Calculated properties

strained cells' levels (r2SCAN, without spin-orbit coupling) run on SrIn2As2 [P2/m, No. 10] finished: electrons' deformation potential = 3.0 eV
strained cells' levels (r2SCAN, without spin-orbit coupling) run on AgZn3InS5 [P1, No. 1] finished: electrons' deformation potential = 5.3 eV
strained cells' levels (r2SCAN, without spin-orbit coupling) run on AgMg2GaSe4 [Pmn21, No. 31], temperature: 600, bands: hse06, carriers: electrons, doping: 19 finished: electrons' deformation potential = 4.0 eV
strained cells' levels (r2SCAN, without spin-orbit coupling) run on YSc2N3 [P-3m1, No. 164] finished: electrons' deformation potential = 4.8 eV
strained cells' levels (r2SCAN, without spin-orbit coupling) run on wolframite-type ZnWO4 finished: electrons' deformation potential = 1.0 eV
strained cells' levels (r2SCAN, without spin-orbit coupling) run on Th2N2S [P-3m1] finished: electrons' deformation potential = 1.7 eV
strained cells' levels (r2SCAN, without spin-orbit coupling) run on Ruddlesden-Popper Ba2ZrO4 [I4/mmm, No. 139] finished: electrons' deformation potential = 2.3 eV
strained cells' levels (r2SCAN, without spin-orbit coupling) run on MgCdSe2 [P-4m2, No. 115] finished: electrons' deformation potential = 3.3 eV
strained cells' levels (r2SCAN, without spin-orbit coupling) run on KZn4P3 [R-3m, No. 166] finished: electrons' deformation potential = 4.2 eV
strained cells' levels (r2SCAN, without spin-orbit coupling) run on wurtzite CdSe [P63mc] finished: electrons' deformation potential = 4.1 eV
strained cells' levels (r2SCAN, without spin-orbit coupling) run on Cu2ZnGeSe2S2 [C2, No. 5] finished: electrons' deformation potential = 6.0 eV
strained cells' levels (r2SCAN, without spin-orbit coupling) run on In2SiTe [I-42d, No. 122], temperature: 600, bands: hse06, carriers: electrons, doping: 19 finished: electrons' deformation potential = 6.4 eV
strained cells' levels (r2SCAN, without spin-orbit coupling) run on SnSe5 [C2/m] finished: electrons' deformation potential = 2.1 eV
strained cells' levels (r2SCAN, without spin-orbit coupling) run on Ag2MgGeTe4 [I-4, No. 82], temperature: 600, bands: hse06, carriers: electrons, doping: 19 finished: electrons' deformation potential = 3.0 eV
strained cells' levels (r2SCAN, without spin-orbit coupling) run on Ga2GeTe [I-42d], temperature: 600, bands: hse06, carriers: electrons, doping: 19 finished: electrons' deformation potential = 7.8 eV
strained cells' levels (r2SCAN, without spin-orbit coupling) run on Ag2BeSiTe4 [I-42m, No. 121] finished: electrons' deformation potential = 3.0 eV
strained cells' levels (r2SCAN, without spin-orbit coupling) run on Pb2Bi2O2S3 [C2/m], temperature: 900, bands: hse06, carriers: electrons, doping: 19 finished: electrons' deformation potential = 3.5 eV
strained cells' levels (r2SCAN, without spin-orbit coupling) run on Ag2MgGeS4 [I-4, No. 82] finished: electrons' deformation potential = 4.5 eV
strained cells' levels (r2SCAN, without spin-orbit coupling) run on BaSe2S [P-421m, No. 113] finished: electrons' deformation potential = 0.6 eV
strained cells' levels (r2SCAN, without spin-orbit coupling) run on Sc2MoO6 [P42/mnm, No. 136] finished: electrons' deformation potential = 1.1 eV
strained cells' levels (r2SCAN, without spin-orbit coupling) run on Mg2Ge3O8 [C2/m] finished: electrons' deformation potential = 8.1 eV
strained cells' levels (r2SCAN, without spin-orbit coupling) run on zinc-blende CdTe, temperature: 600, bands: hse06, carriers: electrons, doping: 19 finished: electrons' deformation potential = 5.3 eV
strained cells' levels (r2SCAN, without spin-orbit coupling) run on Li3As [P63/mmc, No. 194] finished: electrons' deformation potential = 2.9 eV
strained cells' levels (r2SCAN, without spin-orbit coupling) run on alpha-BiB3O6 [C2] finished: electrons' deformation potential = 3.5 eV
strained cells' levels (r2SCAN, without spin-orbit coupling) run on Cu2GaAlTe4 [I-4], temperature: 900, bands: hse06, carriers: electrons, doping: 19 finished: electrons' deformation potential = 4.1 eV
strained cells' levels (r2SCAN, without spin-orbit coupling) run on Ag2InGaSe4 [I-4, No. 82] finished: electrons' deformation potential = 4.7 eV
strained cells' levels (r2SCAN, without spin-orbit coupling) run on Cd4BeTe5 [I-4, No. 82] finished: electrons' deformation potential = 5.5 eV
strained cells' levels (r2SCAN, without spin-orbit coupling) run on MgHg2CdS4 [I-42m] finished: electrons' deformation potential = 3.7 eV
strained cells' levels (r2SCAN, without spin-orbit coupling) run on tetradymite Bi2Te2S finished: electrons' deformation potential = 4.8 eV
strained cells' levels (r2SCAN, without spin-orbit coupling) run on CdZn4Te5 [P3m1, No. 156] finished: electrons' deformation potential = 6.3 eV